DFT results

a-InGaZnO (In:Ga:Zn = 3:2:1) with one O atom replaced by N (at an O site originally bonded to In at 2.08 Å, In at 2.13 Å, In at 2.27 Å) was studied in DFT (r2SCAN) (remark: a learned potential made the glass; not checked against measurements, and a related check on crystals missed; one site in one model), where its transition level above valence band (+1/-1) equals 0.64 eV.

Within HSE06 on r²SCAN geometries, one extra La atom in amorphous SiC:H containing 42% H (mean over cells' lowest sites) (remark: not checked against measurements; the glass is a bond-switching model; charge or spin leaves the guest in some cells) is found to have a transition level above valence band (+1/0) of 2.46 eV.

Within LAK on r²SCAN geometries, a Zn atom (bonded to 4 O at 1.90 to 2.24 Å) in amorphous indium gallium zinc oxide with an atomic ratio of In:Ga:Zn = 4:2:3 (defect-free, quenched sample 6) (remark: such values missed their lab check; a learned potential made the glass; the sign means little, as η is near 1) is found to have a quadrupole coupling C_Q of ⁶⁷Zn of 31.0 MHz.

Within r²SCAN+rVV10, a lone sodium (Na) atom on free-standing pristine monolayer 1H-MoS2, lattice stretched 2% in both in-plane directions (where it lands, in a periodic sheet of 81 atoms) (remark: the spin state depends on the k-mesh) is found to have a highest filled level relative to the vacuum (on the atom's side) of -4.02 eV and a lowest empty level relative to the vacuum (on the atom's side) of -3.94 eV.

An H atom (neighbours In at 1.80 Å (which has 4 O), In at 1.90 Å (5 O); nearest O at 2.52 and 2.71 Å) at an O vacancy holding two H (charge 0; as two H on metals; the missing O was bonded to 3 In; nearest metals In at 2.0 Å, In at 2.3 Å, In at 2.8 Å, Zn at 3.5 Å and Zn at 3.6 Å) in non-crystalline In-Zn oxide of metal composition In:Zn = 1:5 was studied in HSE06 on r²SCAN geometries (remark: such values missed their lab check, which had only other elements; a learned potential made the glass), where its quadrupole coupling C_Q of ²H equals 0.088 MHz and its field-gradient asymmetry η equals 0.06.

Within B3LYP-D4/C-PCM, the first transition state in the aqueous cleavage of the Si-H bond of Si(OSiH3)3-H (a cluster model of silicon's native oxide) by water (helped by NH3) (3 further explicit waters, etchant at 1 mol/L, associative path; at this point: Si-O forms and H transfer) is found to have a Si-H distance (bond to the leaving group) of 1.470 Å, a magnitude of the imaginary frequency of 428 cm-1, a Si-O distance (forming bond) of 2.013 Å and an angle between the forming bond and the bond to the leaving group of 83 degrees.

an O vacancy in amorphous Ga-Zn oxide (Ga:Zn = 2:1) (168-atom sample no. 5) was studied in DD-PBE0 + transition-state theory with r²SCAN prefactors (remark: a learned potential made the glass; not checked against measurements; a lower path may be missing), where its activation energy of the defect's diffusivity (charge +2, 100 to 400 °C) equals 1.46 eV and its log10 of the diffusivity's Arrhenius prefactor in cm²/s (charge +2, 100 to 400 °C) equals -2.6.

MeSH adsorbed on Si(100)-(2×1), with one H on each dimer atom (coverage 0.85 per nm², intact) was studied in RPBE-D3//r²SCAN+rVV10 (remark: not checked against measurements), where its adsorption energy (negative if bound) equals -0.25 eV.

Within DFT (r2SCAN), ruthenium on the hafnium site in monoclinic hafnium(IV) oxide (net spin 2 μB at charge +2 and 3 μB at charge +1) (remark: a lower electronic state was found; such energies were too low in their lab check) is found to have a vertical emission energy if radiative (electron capture at charge +2) of 3.25 eV.

the Pt–Pb pair (neutral atoms, isolated) (lowest electronic state found, relative to the separate atoms) was studied in scalar-relativistic r²SCAN (remark: not checked against measurements), where its interaction energy (1 Å apart) equals 387.0 eV and its interaction energy (1.1 Å apart) equals 247.8 eV.

a short-circuited VN(111)/ZrO2(111)/VN(111) capacitor with a ferroelectric Pca2_1 film and V-terminated electrodes (6 cation planes thick, rock-salt VN strained to fit the film, abrupt single-domain model, polarization counted from cubic fluorite, planes counted from the interface that the polarization points away from) was studied in r²SCAN+rVV10 (remark: not checked against measurements; the electrode is strained by up to 6.5%; an electrode reconstructed; the film became distorted at an interface), where its mean cation Bader charge in cation plane 1 equals 2.37 e, its mean cation Bader charge in cation plane 2 equals 2.67 e, its mean cation Bader charge in cation plane 3 equals 2.68 e, its mean cation Bader charge in cation plane 4 equals 2.68 e, its mean cation Bader charge in cation plane 5 equals 2.68 e and its mean cation Bader charge in cation plane 6 equals 2.29 e.

the reaction RuOF* → RuO* + F* on Ru(0001) precovered with 13.8 Zn per nm² (1.02 nm² cell) was studied in RPBE//rev-vdW-DF2 (remark: the surface itself rearranges), where its reverse activation barrier from the separately adsorbed products equals 0.69 eV.

Within r²SCAN+rVV10 with PBEsol's Born charges and ε∞, perovskite SrTiO3 ((001) film clamped to the lattice of SrMoO3, space group Ima2, pseudocubic axes a ≤ b, single domain at 0 K and fixed strain) (remark: this method missed its lab check; the cell is polar, so this may be a frozen ferroelectric's response; omits the quantum motion that keeps real SrTiO3 non-polar) is found to have a mean static permittivity of 93.4, a static permittivity normal to the film of 118, a static permittivity along a of 80.9, a static permittivity along b of 80.9 and a static permittivity along c of 118.

Hafnium on the magnesium site in magnesium monoxide (space group Fm-3m) (in its lowest form at each charge) was studied in DD-r²SCAN (remark: not checked against measurements), where its isotropic principal value of the elastic dipole (positive if it expands the crystal) (charge +2, Fermi level at the valence band top) equals 11.0 eV.

Within transition-state theory with Eckart tunneling on PW6B95-D3(BJ)//ωB97X-D3(BJ), the formation of WF5 and SiCl3F from WF6 and SiCl3 via gas-phase abstraction (remark: not checked against measurements; strong spin-orbit coupling is left out) is found to have a log10 of the rate constant in cm³ molecule⁻¹ s⁻¹ (100 °C, high-pressure limit) of -13.8, a log10 of the rate constant in cm³ molecule⁻¹ s⁻¹ (200 °C, high-pressure limit) of -13.8, a log10 of the rate constant in cm³ molecule⁻¹ s⁻¹ (300 °C, high-pressure limit) of -13.9 and a log10 of the rate constant in cm³ molecule⁻¹ s⁻¹ (400 °C, high-pressure limit) of -13.9.

Within DFT (r2SCAN), interstitial O next to interstitial O in beta-Ga2O3 (space group C2/m) (charge +2, at a 3-fold site of O, C1 symmetry, local vibrational mode: the highest of 2, shared by the defect's O and O) (remark: its lab check passed, but had no case like this) is found to have a harmonic wavenumber of 987 cm-1 and a harmonic wavenumber (¹⁸O in place of ¹⁶O at both of the defect's O) of 949 cm-1.